Computed values

With r²SCAN, we obtain for TaCoNi2(100) [I-4m2, no. 119] (7.2 Å film) a density of electronic states g(E) within roughly 0.2 eV on either side of the Fermi level of 1.030 states/eV per atom.